Simulation summary

Task: estimate the DD-PBE0 result for F on O's site in amorphous In-Ga-Zn oxide (In:Ga:Zn = 1:1:4) (at an O site originally bonded to Zn at 1.94 Å, Zn at 1.99 Å, Zn at 2.01 Å, Zn at 2.02 Å) (remark: a learned potential made the glass; not checked against measurements; one site in one model; may include the glass's own relaxation).
Answer: (+/-) defect level below the bottom of the conduction band -0.42 eV

Task: estimate the HISS result for a-InGaZnO (In:Ga:Zn = 5:1:6) with one O atom replaced by N (O site originally coordinated by four In atoms at 1.99, 2.19, 2.20 and 2.24 Å) (remark: a learned potential made the glass; not checked against measurements, and a related check on crystals missed; a single hole may be bound too weakly; one site in one model).
Answer: (+/0) defect level below the bottom of the conduction band 0.98 eV, (0/-) defect level below the bottom of the conduction band 1.86 eV, (+/0) defect level above the top of the valence band 1.97 eV and (0/-) defect level above the top of the valence band 1.08 eV

Task: estimate the HSE06 (relaxed in HSE06) result for nitrogen substituting for oxygen in amorphous gallium zinc oxide with Ga:Zn = 5:1 (at the oxygen site whose three bonds to gallium measured 1.83, 1.86 and 1.93 Å before defect formation) (remark: a learned potential made the glass; not checked against measurements, and a related check on crystals missed; the RPA puts such levels lower in energy; one site in one model; includes a lasting rearrangement of the glass).
Answer: (+/-) defect level below the bottom of the conduction band 1.51 eV

Task: estimate the DFT (r2SCAN) result for O_i in a-In-Ga-Zn-O (In:Ga:Zn = 1:3:2) (site that forms a peroxide in charge state 0, with one O bonded to Ga at 1.96 Å and Zn at 2.13 Å and the other to Ga at 1.94 and 2.19 Å) (remark: a learned potential made the glass; not checked against measurements, and a related check on crystals missed; a single hole may be bound too weakly; one site in one model).
Answer: (0/-) defect level below the bottom of the conduction band 0.79 eV, (-/2-) defect level below the bottom of the conduction band 1.00 eV, (0/-) defect level above the top of the valence band 0.80 eV and (-/2-) defect level above the top of the valence band 0.59 eV